| compound | symmetry | system | functional | surface energy [J/m²] |
|---|---|---|---|---|
| Bi4Cu4W7O29(SO3) | P1 | (110) surface | r²SCAN | 0.50 |
| CaV2O6 | No. 60 | (310) face | r²SCAN | 0.60 |